First-principles data

Calculations on LiCaH3 (Pm-3m) with a fit to the RPA's screening (on r²SCAN's bands) yield an inverse screening length μ of 1.26 Å⁻¹.

With a fit to the RPA's screening (on r²SCAN's bands), we obtain for trigonal copper(I) iodide (P-3m1) an inverse screening length μ of 1.26 Å⁻¹.

With a fit to the RPA's screening (on r²SCAN's bands), we obtain for CaMgAsH (P4/nmm) an inverse screening length μ of 1.20 Å⁻¹.

Calculations on Zn4N2ICl (Pmn21) with a fit to the RPA's screening (on r²SCAN's bands) yield an inverse screening length μ of 1.29 Å⁻¹.

With a fit to the RPA's screening (on r²SCAN's bands), we obtain for triclinic CsLiHg2Br6 (P1) an inverse screening length μ of 1.17 Å⁻¹.

With a fit to the RPA's screening (on r²SCAN's bands), we obtain for cubic Cs2PoI6 (Fm-3m) an inverse screening length μ of 1.10 Å⁻¹.

With a fit to the RPA's screening (on r²SCAN's bands), we obtain for BaPbBr4 (Pmn21) an inverse screening length μ of 1.20 Å⁻¹.

With a fit to the RPA's screening (on r²SCAN's bands), we obtain for NaBaP (P-62m) an inverse screening length μ of 1.14 Å⁻¹.

Calculations on monoclinic Rb2InH2(BH4) (P21/m) with a fit to the RPA's screening (on r²SCAN's bands) yield an inverse screening length μ of 1.04 Å⁻¹.

Calculations on Hg2P2Se6 (C2/c) with a fit to the RPA's screening (on r²SCAN's bands) yield an inverse screening length μ of 1.17 Å⁻¹.

Calculations on cubic Tl2SiCl6 (Fm-3m) with a fit to the RPA's screening (on r²SCAN's bands) yield an inverse screening length μ of 1.28 Å⁻¹.

Calculations on BaCuSF (P4/nmm) with a fit to the RPA's screening (on r²SCAN's bands) yield an inverse screening length μ of 1.31 Å⁻¹.

Calculations on rhombohedral GaAlGe2Te2 (R3m) with a fit to the RPA's screening (on r²SCAN's bands) yield an inverse screening length μ of 1.14 Å⁻¹.

With a fit to the RPA's screening (on r²SCAN's bands), we obtain for rhombohedral CsSiI3 (R3m) an inverse screening length μ of 1.07 Å⁻¹.

With a fit to the RPA's screening (on r²SCAN's bands), we obtain for cubic Fr2NaAcCl6 (Fm-3m) an inverse screening length μ of 1.22 Å⁻¹.

Calculations on Ra2IBr3 (Pmn21) with a fit to the RPA's screening (on r²SCAN's bands) yield an inverse screening length μ of 1.22 Å⁻¹.

With a fit to the RPA's screening (on r²SCAN's bands), we obtain for cubic ordered Mg1.5Zn1.5N2 (I213) an inverse screening length μ of 1.32 Å⁻¹.

Calculations on InSbSe3 (Pnma) with a fit to the RPA's screening (on r²SCAN's bands) yield an inverse screening length μ of 1.19 Å⁻¹.

Calculations on tetragonal potassium perrhenate (I41/a) with a fit to the RPA's screening (on r²SCAN's bands) yield an inverse screening length μ of 1.36 Å⁻¹.

Calculations on tetragonal K4TeO5 (I4) with a fit to the RPA's screening (on r²SCAN's bands) yield an inverse screening length μ of 1.37 Å⁻¹.

Calculations on tetragonal calcium amide (I41/amd) with a fit to the RPA's screening (on r²SCAN's bands) yield an inverse screening length μ of 1.32 Å⁻¹.

Calculations on tetragonal calcium hydride iodide (P4/nmm) with a fit to the RPA's screening (on r²SCAN's bands) yield an inverse screening length μ of 1.23 Å⁻¹.

With a fit to the RPA's screening (on r²SCAN's bands), we obtain for rock-salt AgCl (Fm-3m) an inverse screening length μ of 1.36 Å⁻¹.

Calculations on monoclinic Mg(ClO4)2·4H2O (C2/m) with a fit to the RPA's screening (on r²SCAN's bands) yield an inverse screening length μ of 1.40 Å⁻¹.

With a fit to the RPA's screening (on r²SCAN's bands), we obtain for W3O4Cl8 (P1) an inverse screening length μ of 1.22 Å⁻¹.

Calculations on monoclinic Ag2GeS3 (Cc) with a fit to the RPA's screening (on r²SCAN's bands) yield an inverse screening length μ of 1.27 Å⁻¹.

With a fit to the RPA's screening (on r²SCAN's bands), we obtain for monoclinic TlCdO2Cl (C2/m) an inverse screening length μ of 1.30 Å⁻¹.

With a fit to the RPA's screening (on r²SCAN's bands), we obtain for SnBr2 (Pnma) an inverse screening length μ of 1.17 Å⁻¹.

Calculations on Rb2GeSe3 (C2/m) with a fit to the RPA's screening (on r²SCAN's bands) yield an inverse screening length μ of 1.15 Å⁻¹.

Calculations on tetragonal magnesium indium sulfide (I-4) with a fit to the RPA's screening (on r²SCAN's bands) yield an inverse screening length μ of 1.20 Å⁻¹.

With a fit to the RPA's screening (on r²SCAN's bands), we obtain for tetragonal KBaAs (P4/nmm) an inverse screening length μ of 1.13 Å⁻¹.

With a fit to the RPA's screening (on r²SCAN's bands), we obtain for tetragonal CuHgPS4 (I-4) an inverse screening length μ of 1.24 Å⁻¹.